Q: What does DFT-r2SCAN give for an O vacancy near the SiO$_{2}$ interface on the polar faces of 4H-SiC (model 3) (2.7 Å into the amorphous SiO2 from interface 1, the Si face, (0001), of 4H-SiC against SiO2, at a site bonded to 2 Si) (remark: one site in one model; the same calculation in HSE06 missed its lab check)?
A: The transition level above valence band of 4H-SiC (+2/0) is 0.23 eV.